DFT results

| Crystal | Space group | Case | Method | Shortest bond length of P at the dislocation core in the +1 charge state [angstrom] | Löwdin charge on P at the dislocation core in charge state +1 [e] | Core-centre distance of the minimum-energy site, charge +1 [angstrom] | Excess Voronoi cell volume in the defect-free core at its preferred segregation site (charge state +1) [%] |
|---|---|---|---|---|---|---|---|
| carborundum | P63mc, no. 186 | C-site P impurity at the basal 90° Shockley partial dislocation with Si core, 4H polytype, Burgers vector 1/3⟨1-100⟩, line along ⟨11-20⟩, glide plane (0001), core structure: glide set, with the single-period reconstruction, one defect per 12.3 Å of line | r2SCAN | 2.18 | -0.16 | 2.4 | 12.9 |